When SrYNi2As2 (P-3m1) is calculated with r2SCAN meta-GGA, the plasma frequency is 3.37 eV, the RMS Fermi velocity is 5.65 ×10⁵ m/s, the resistivity–mean free path product (ρλ) is 25.0 ×10⁻¹⁶ Ω m², the minimum plasma frequency is 0.40 eV, the largest intraband plasma frequency is 4.12 eV and the product of resistivity and electron mean free path along the most favourable axis is 16.8 ×10⁻¹⁶ Ω m². When BaCm2Si2S8 (Cc, #9) is calculated with r2SCAN meta-GGA, the mean Bader effective charge Q_B of Ba is 1.54 e, the mean net Bader charge per curium atom is 1.93 e, the mean Bader effective charge Q_B of Si is 2.70 e and the mean Bader effective charge Q_B of S is -1.35 e. We ran HSE06 hybrid DFT on CsRuF5 (C2/c) and found that its calculated energy gap is 2.51 eV. When antimony-121 Mössbauer spectra of MgNiSb (Pnma, #62) is calculated with r2SCAN meta-GGA, the Sb isomer shift relative to InSb is 1.80 mm/s, the Sb quadrupole coupling constant is 1.83 mm/s, the main component V_zz of the EFG tensor at Sb is -4.18 ×10²¹ V/m² and the EFG asymmetry parameter η at the Sb site is 0.23. When Ca4Ti4O11 (P1, #1) is calculated with r²SCAN+U, the largest sphere-integrated spin magnetic moment is 0.69 μ_B. When MnRh4Zn5 (C2/m) is calculated with r2SCAN meta-GGA, the calculated energy gap is 0.00 eV. We ran HSE06 hybrid DFT on nickel subsulfide (Ni3S2) (P-421m, #113) and found that its maximum absolute site-projected moment within Ni spheres is 0.90 μ_B. We ran r²SCAN+rVV10 on C26H20Mn2N4O12P2 (P-1) and found that its C44 is 9.4 GPa, its C55 is 7.3 GPa, its C66 is 4.9 GPa, its C14 is 1.2 GPa, its C15 is -2.0 GPa and its C16 is -1.5 GPa. We ran r²SCAN+rVV10 on ordered Cs1.5Rb0.5AgP (Pm, #6) and found that its electron effective mass m* is 0.41 m₀. When BaPuCl5 (C2/c, #15) is calculated with r²SCAN+U, the main component V_zz of the EFG tensor at Ba is -4.91 ×10²¹ V/m², the EFG asymmetry parameter η at the Ba site is 0.46, the abs(C_Q) for Ba is 28.0 MHz and the maximum barium nuclear quadrupole resonance (NQR) frequency is 14.5 MHz. We ran r2SCAN meta-GGA on B33 HfPt (Cmcm) and found that its interband part of Im ε(ω) at a photon energy of 0.5 eV is 48, its interband part of Im ε(ω) at a photon energy of 0.75 eV is 48, its interband part of Im ε(ω) at a photon energy of 1 eV is 45, its interband part of Im ε(ω) at a photon energy of 1.25 eV is 31, its interband part of Im ε(ω) at a photon energy of 1.5 eV is 23 and its interband part of Im ε(ω) at a photon energy of 2 eV is 19. When CsMgPdCl6 (C2, #5) is calculated with r²SCAN+rVV10, the formation energy relative to the convex hull is 77 meV per atom, the crystal binding energy relative to isolated atoms is 3.21 eV per atom and the ρ is 2.93 g/cm³. When Tl3Re2OCl10 (I4/mmm) is calculated with r²SCAN+rVV10 shifted to the HSE06 gap, the ordinary refractive index at 589 nm is 2.22 and the n (E ∥ c, λ = 589 nm) is 2.90. We ran r2SCAN meta-GGA on MoMn2GeN (P4/mmm, #123) and found that its Mn–N nearest-neighbor distance is 1.96 Å, its Mo–N nearest-neighbor distance is 2.05 Å and its Mo–Ge nearest-neighbor distance is 2.78 Å. When LiLaPdGe2 (I-4m2, #119) is calculated with r2SCAN meta-GGA, the formation enthalpy is -0.83 eV per atom. When Tl5AsS4Cl2 (Amm2) is calculated with r²SCAN+rVV10 shifted to the HSE06 gap, the index of refraction for a-polarized light (589 nm) is 3.26, the refractive index n along [010] at λ = 589 nm is 2.79 and the n (E ∥ c, λ = 589 nm) is 2.59. We ran r²SCAN+U on Mn2FeF8 (I-42m, #121) and found that its Mn 3d partial density of states at the Fermi level per eV per Mn atom is 0.51, its Fe 3d partial density of states at the Fermi level per eV per Fe atom is 0.064 and its F 2p partial density of states at the Fermi level per eV per F atom is 0.060. When ordered La3IrSe1.5S0.5 (C2/m, #12) is calculated with r²SCAN+rVV10, the ⟨V_Bader⟩(La) is 22.5 Å³, the ⟨V_Bader⟩(Ir) is 32.9 Å³, the ⟨V_Bader⟩(Se) is 33.7 Å³ and the ⟨V_Bader⟩(S) is 29.3 Å³. We ran r²SCAN+rVV10 on Na2Ti(OH)6 (R-3) and found that its formation enthalpy is -1.71 eV per atom. We ran r2SCAN meta-GGA on La12YSn3 (P4/mmm, #123) and found that its mean atomic volume is 33.3 Å3/atom. We ran r²SCAN+U on Ca2NiPtO6 (C2/m) and found that its ρλ along the worst axis is 47.5 ×10⁻¹⁶ Ω m² and its current spin polarisation P is 99 %. When MoCrNiRh (Pmmm, #47) is calculated with r2SCAN meta-GGA, the main component V_zz of the EFG tensor at Rh is 1.31 ×10²¹ V/m² and the EFG asymmetry parameter η at the Rh site is 0.16. When LaRuPN (P4/nmm, #129) is calculated with r2SCAN meta-GGA, the unscreened intraband plasma energy is 3.75 eV, the smallest eigenvalue of the unscreened plasma frequency tensor is 3.64 eV, the lowest plasmon excitation energy is 1.00 eV, the transparency window width above the plasmon energy is 0.00 eV, the total solar absorptance of an opaque surface is 64 % and the VLT (10 nm film) is 42 %. We ran r²SCAN+U on BiVO3F (P21/c) and found that its C11 is 69.9 GPa, its C12 is 37.4 GPa, its C13 is 45.0 GPa, its C22 is 115 GPa, its C23 is 45.1 GPa and its C33 is 183 GPa.